Task: estimate the r²SCAN result for the (011) facet of orthorhombic NiMo<sub>2</sub>B<sub>2</sub> (terminated by a half-occupied layer of Ni, with MoB beneath).
Answer: directionally averaged tensile surface stress 3.9 N/m

Task: estimate the r²SCAN result for the (102) surface of V2MnRu [P4/mmm] (ending in V2MnRu over V2MnRu).
Answer: directionally averaged tensile surface stress 0.4 N/m